Simulation summary

- CaMgSSe (Amm2, #38), -3.6% uniaxial strain along [010]: r2SCANh calculated band gap 3.64 eV